According to DFT (PBEsol), tetragonal CoGa2 (#123) has an average DOS within approximately ±0.4 eV of the Fermi level of 0.523 states/eV per atom.

According to DFT (PBEsol), a Pr_La center (4-fold site) in orthorhombic La4SbN2 (#63) (Pr doping level: 12.5%) has an average DOS within approximately ±0.4 eV of the Fermi level of 0.960 states/eV per atom, a spin polarization near the Fermi level of 35.19 %, a net spin magnetization integrated over the cell of 2.486 μB and a maximum atom-resolved spin moment of 2.028 μB.

According to SCAN, a vanadium dopant on a silicon site in monoclinic Si2CN4 (#7) (1/8 substitution) has a calculated E_LUMO − E_HOMO of 0.772 eV.

At the r²SCAN+SOC level, the (100) surface of TiNbSb (P4/nmm) (8.8 Å film) shows an average DOS within approximately ±0.2 eV of the Fermi level of 0.891 states/eV per atom.

According to r²SCAN+D3(BJ)-ATM, a Ca_Mo center in A15 Mo3Si (#223) (1/24 substitution) has an average DOS within approximately ±0.4 eV of the Fermi level of 0.461 states/eV per atom.

At the DFT (LDA) level, the (010) surface of Bi2InS4Cl (C2/m) (7.8 Å film) shows an electron affinity χ of 4.1 eV.

According to hybrid DFT (HSE06), NdZnAsO (P4/nmm) has a maximum atom-resolved spin moment of 2.875 μB.

At the r²SCAN+D3(BJ)+SOC level, triclinic Sr2Pt2Sn (#2) shows an average DOS within approximately ±0.4 eV of the Fermi level of 0.454 states/eV per atom.

At the DFT (PBEsol) level, the (11-20) surface of rhombohedral W4C3 (#166) (6.0 Å thin film) shows a workfunction of 4.6 eV.

At the DFT (r2SCAN) level, a Ti_Sc⁰ center in tetragonal ScHf2Zr4Ti (#123) (simulation box of 32 atoms) shows an average DOS within approximately ±0.4 eV of the Fermi level of 1.413 states/eV per atom.

At the PBEsol+SOC level, Pd2NiAu (P4/mmm) shows an average DOS within approximately ±0.2 eV of the Fermi level of 1.125 states/eV per atom, a maximum atom-resolved spin moment of 0.848 μB and a magnitude of the largest atomic orbital magnetic moment of 0.092 μB.

At the PET-OMat-S+D3(BJ) (machine-learned potential) level, a V_N⁰ center (site 6 of 8) in monoclinic In4GaAl3N8 (#8) (32-atom supercell, referenced to the pure elements) shows a defect formation enthalpy ΔHf of 1.4 eV.

According to DFT (PBEsol), the (001) surface of orthorhombic VAlF5 (#71) (11.3 Å thin film) has a maximum atom-resolved spin moment of 2.332 μB.

According to DFT (PBEsol), Sc substituting for Ti in LiTiFePt (F-43m) (1 in 8) has an average DOS within approximately ±0.4 eV of the Fermi level of 1.020 states/eV per atom, a spin polarization near the Fermi level of -52.76 % and a maximum atom-resolved spin moment of 1.009 μB.

At the DFT (r2SCAN) level, a P_Ga⁰ center (site 1 of 4) in monoclinic GaAlP2 (#5) (simulation box of 32 atoms) (remark: doubtful) shows a net spin magnetization integrated over the cell of 0.222 μB and a maximum atom-resolved spin moment of 0.031 μB.

According to EAM (force field), trigonal MoCoNi (#156) has a C11 of 182.0 GPa, a C12 of 90.64 GPa, a C13 of 72.43 GPa, a C33 of 240.5 GPa and a C44 of 29.79 GPa.

According to DFT (LDA), a neutral H interstitial in Cd4Hg2S5Se (P3m1) (36-atom cell) has a calculated largest eigenvalue gap in the neighborhood of the Fermi level of 0.206 eV and a calculated E_LUMO − E_HOMO of 0.000 eV.

According to DFT (r2SCAN), the (010) surface of Cs2PdBi2 (Cmcm) (7.6 Å film) has an electron affinity χ of 1.7 eV.

According to r²SCAN+D3(BJ)-ATM, orthorhombic TaW5Mo2 (#55) has an average DOS within approximately ±0.4 eV of the Fermi level of 0.416 states/eV per atom.

According to DFT (r2SCAN), the (010) surface of CoCu2Al (C2/m) (5.4 Å film) (remark: doubtful) has a spin polarization near the Fermi level of -18.80 %.

At the SevenNet-l3i5 (machine-learned potential) level, orthorhombic Pt8CoAuZn6 (#65) shows an isotropic shear modulus μ (Hill approximation) of 45.12 GPa, a Young's modulus (Voigt–Reuss–Hill average) of 125.3 GPa, an ω_max(Γ) of the simulation cell of 220.5 1/cm, a mixing enthalpy with respect to I4/mmm Pt4AuZn3 and I4/mmm Pt4CoZn3 of 11.76 meV per atom, a ν (Hill average) of 0.389 and a polycrystalline P-wave velocity of 4.004 km/s.

According to hybrid DFT (HSE06), the (100) surface of tetragonal Cs2SnCl4Br2 (#139) (11.3 Å thin film) has a calculated energy gap of 3.6 eV.

At the OFR2 level, V3N2 (R-3c) (remark: doubtful: it includes the strain energy of another functional's geometry) shows an enthalpy of formation of -1.2 eV/atom.

According to HISS, cubic Be7FeCu8 (#227) (two widely spaced dopants) (remark: doubtful: the run may have ended in a false, metastable or unconverged electronic or spin state) has an average DOS within approximately ±0.4 eV of the Fermi level of 0.236 states/eV per atom, a spin polarization near the Fermi level of -12.30 %, a net spin magnetization integrated over the cell of 6.476 μB and a maximum atom-resolved spin moment of 3.251 μB.